At the r2SCAN+rVV10 level, the reaction O-H* + WF6 → O-WF5* + HF (first ligand exchange) on non-crystalline Al2O3 with 7.2 surface OH per nm² (lateral cell area of 1.11 nm²) (remark: one patch of a glass that a learned potential made; other bonds change too) shows a length of the new W-O bond in the product of 1.76 Å.
According to r2SCAN+rVV10, the reaction O-WF5* + tBuOH → O-WF4(OtBu)* + HF (co-reactant's ligand exchange; following O-H* + WF6 → O-WF5* + HF; the grafted W is bonded to one O of the surface) on OH-terminated α-cristobalite SiO2(101) with 4.9 OH nm⁻² as single silanols (lateral cell size 1.63 nm²) has a length of the new W-O bond in the product of 1.80 Å.